Simulation summary

We ran r2SCAN with HSE06 band edges on a Be-on-Al antisite in La3BeAlS7 (P63, hexagonal) (in the growth that favours it most) and found that its formation energy (charge +1, Fermi level at VBM) is 1.32 eV, its formation energy (charge 0, Fermi level at VBM) is 1.45 eV and its formation energy (charge -1, Fermi level at VBM) is 1.69 eV.